At the hybrid DFT (HSE06) level, As8 Be2 Ga3 In1 Sn2 (P2) shows a calculated band-gap energy of 1.09 eV.
According to DFT (r2SCAN), Ga1 Se3 Y4 (I4/mmm) has a calculated band-gap energy of 0.00 eV.